DFT results

WSeS (P-6m2), Cl substituting for Se (site 1 of 2), 25% Cl
functional: PBE0
calculated highest occupied to lowest unoccupied eigenvalue gap: 0.000 eV

TiSnS4, sheet, under -3% of biaxial strain in its plane
functional: GGA-PBE
calculated highest occupied to lowest unoccupied eigenvalue gap: 0.000 eV